orthorhombic Na₂Mg₃(SO₄)₃(OH)₂·4H₂O [Cmc2₁, no. 36] by HSE -> calculated energy gap 6.98 eV
orthorhombic Ba1 P1 [Pbca, no. 61] by HSE -> calculated energy gap 1.20 eV
tetragonal Ag1 Al1 Si1 Te4 [I4̄, no. 82] by HSE -> calculated energy gap 1.79 eV
rhombohedral Ir1 K4 O6 [R3̄c, no. 167] by HSE -> calculated energy gap 1.37 eV
Sr3Ni2Cu4P6 [Immm] by r²SCAN -> calculated energy gap 0.00 eV
tetragonal H8 Mn1 Na3 [I4̄2m, no. 121] by HSE -> calculated energy gap 3.43 eV
monoclinic C₅H₆O₃ [P2₁/c, no. 14] by HSE -> calculated energy gap 5.53 eV
NaMn3(CO3)4 [R32] by HSE -> calculated energy gap 0.00 eV
triclinic C₁₀H₁₃BrO₄S [P1̄, no. 2] by HSE -> calculated energy gap 4.90 eV
SrMgAsI [R-3m] by HSE -> calculated energy gap 2.41 eV
YMnAlO5 [Pbam] by HSE -> calculated energy gap 3.78 eV
cubic perovskite strontium metasilicate by HSE -> calculated energy gap 4.73 eV
orthorhombic Ni2 Sc1 Sn2 V1 [Pmn2₁, no. 31] by HSE -> calculated energy gap 0.56 eV
cubic F1 N1 Si2 Sr6 [Fm3̄m, no. 225] by r²SCAN+rVV10 -> calculated energy gap 0.18 eV
monoclinic F6 Fr1 Tl5 [C2/m, no. 12] by HSE -> calculated energy gap 4.00 eV
triclinic C₄H₅IN₄O₂ [P1̄, no. 2] by HSE -> calculated energy gap 3.41 eV